1. rock-salt PbTe [No. 225], uniaxially strained by -1.2% along [001]: GW (G0W0 from PBE) computed E_gap 1.0 eV [experiment: unstrained PbTe (cubic, Fm-3m): band gap 0.31 eV (298 K)]
2. AlGa₂Sb₃ [No. 119]: GGA-PBEsol formation energy -0.1 eV per atom
3. LaLuO₃ [No. 156], lattice parameters set to LaScO₃ values: r²SCAN average nearest-neighbor distance 2.265 Å, mean distance between the lutetium site and the 4 closest atoms 2.170 Å
4. Al₂Ge₃N₈Zn₃ [No. 6], uniaxially strained by -2.4% along [100]: GGA-PBEsol lattice constant a 5.436 Å, cell parameter along the b axis 3.207 Å, c-axis lattice parameter 10.45 Å, density ρ 5.285 g/cc, average nearest-neighbor distance 1.851 Å, shortest Ge nearest-neighbour distance 1.763 Å
5. SnS [P63mc]: GGA-PBEsol computed minimum direct energy gap 0.646 eV [experiment: SnS (orthorhombic, Pnma): smallest direct gap 1.3 eV]
6. HfMn₄Ta [No. 194]: GGA-PBE lattice constant a 4.841 Å, c-axis lattice parameter 15.97 Å
7. RuCoSi4 [P4/mmm]: GGA-PBEsol (remark: doubtful: it includes the strain energy of another functional's geometry) formation energy -0.4 eV per atom
8. zircon (O₄SiZr), ε_biax = -1.5% in the (100) plane: GGA-PBE c-axis lattice parameter 5.934 Å, density ρ 4.631 g/cc, average nearest-neighbor distance 1.710 Å, shortest Si nearest-neighbour distance 1.628 Å, distance from Si to its farthest first-shell neighbor 1.629 Å, lattice strain perpendicular to the (100) planes 0.827 % [experiment: unstrained O4SiZr (zircon, I41/amd): a = 6.604, c = 6.006 Å (natural, annealed 1 h at 1100 C in borate flux, X-ray powder diffraction), density 4.69 g/cm³ (high type)]
9. hexagonal BaBr₂ [No. 189]: GGA-PBE computed E_gap 3.9 eV
10. Na₃Sb [No. 25], lattice parameters set to Ag₃Sb values: LDA Fermi velocity averaged over the Fermi surface 7.899 10⁵ m/s
11. HfSSe [No. 156], +3% shear, axes [11̄00] and [112̄0]: PBE+D3(BJ) (remark: without LO-TO splitting) highest Γ-point phonon frequency 305 cm⁻¹
12. ordered Ge₀.₅Sn₁.₅C₃ [No. 8]: GGA-PBE mean distance between the Sn site and its first-shell neighbors 2.485 Å
13. CuW [No. 166]: SevenNet-l3i5 (machine-learned potential) volume 15 Å^3/atom
14. RuTeTi [No. 216], ε_biax = +4.5% in the (111) plane: GGA-PBEsol electron effective mass m* 0.68 m₀
15. ordered Hf₀.₅Zr₀.₅WMo [No. 44], ε_biax = +2.25% in the (001) plane: GGA-PBEsol mean density of states in a window of roughly ±0.2 eV centred on E_F 0.502 states/eV per atom, total energy per atom referenced to zero strain 15.78 meV per atom, average in-plane normal stress (+ tensile, − compressive) 6.165 GPa
16. ordered Al₀.₅Ga₀.₅CuO₂ [No. 164]: MACE-MPA-0 (machine-learned potential) C44 35.17 GPa, Poisson's ratio from the Hill-averaged bulk and shear moduli 0.314, polycrystalline longitudinal elastic wave velocity v_l 6.562 km s⁻¹, S-wave velocity of the polycrystalline material 3.418 km s⁻¹, Debye temperature from elastic constants 514.1 K